Simulation summary

Crystal  Method  d(W-F) to the leaving ligand in the reactant [Å]  Overall Wiberg-Mayer bond order between the leaving ligand and the rest of the complex  Relaxed force constant (1/compliance constant) of the scissile bond [N/m]  Σq_Bader over the atoms of the leaving ligand, reactant state [e]  Electronic dissociation energy with fragments kept at their geometries in the reactant [kJ mol⁻¹]
the gas-phase reaction WF(OH)5 → W(OH)5 + F  PBE0-D3(BJ)  1.899  0.66  327  -0.68  548
gas-phase reaction WF6 → WF5 + F  PBE0-D3(BJ)  1.831  0.82  517  -0.59  584